First-principles data

Crystal  Symmetry  Case  Method  Remark  Result  experiment
tetragonal Ca4BiTe2Br  I4/mmm, tetragonal  -  GAM  -  bulk modulus 28 GPa  -
hexagonal NaNbSe2  P6_3/mmc, hexagonal  -  GW (G0W0@PBE)  -  calculated band gap 0.82 eV  -
trigonal Al6P3AsSb2  P3m1, trigonal  in the Ga6P3AsSb2 lattice  GAM  -  calculated band gap 0.51 eV  -
gray antimony (Sb)  -  biaxial ε∥ = +0.5%, (11-20) plane  HSE06  -  calculated band gap 0.00 eV  unstrained Sb (amorphous): band gap = 0.1 eV
trigonal Pd2Fe7  P-31m, trigonal  -  TM  -  net moment 2.23 μB/atom  -
rhombohedral BSe  R-3m, rhombohedral  -  r²SCAN+D3(BJ)  -  lowest optical phonon at the zone centre (negative if imaginary) 132.6 cm⁻¹  -
orthorhombic PdNiAuIn  Pmmm, orthorhombic  ε_biax = -3% in the (001) plane, all other strains zero  r2SCAN  doubtful  mean Fermi velocity 4.628 10⁵ m/s  -
monoclinic YInGaAlSb4  Pm, monoclinic  -  DD-r²SCANH  -  calculated band gap 0.90 eV  -
tetragonal CrMn2Ni  P4/mmm, tetragonal  under uniaxial strain of +1.5% in the [100] direction  r2SCAN  doubtful  density of states within about 0.2 eV of the Fermi level 0.516 states/eV per atom; mean Fermi velocity 3.731 10⁵ m/s; spin polarisation near the Fermi level -16.20 %; largest spin moment on one atom 3.780 μB; energy relative to the unstrained cell 0.968 meV/atom; uniaxial stress, positive in tension 1.367 GPa  -
orthorhombic Sr2Mg3O5  Immm, orthorhombic  under uniaxial strain of -0.8% in the [001] direction  r²SCAN+D3(BJ)-ATM  -  mean electronic relative permittivity 3.429; long-wavelength refractive index (mean over directions) 1.852  -
trigonal NaCaInF6  P3, trigonal  -  TASK  doubtful  hole mass (harmonic mean over directions) 6.151 m_e  -
orthorhombic Hf3ScCo2  Fmm2, orthorhombic  -  PBEsol  -  calculated band gap 0.00 eV  -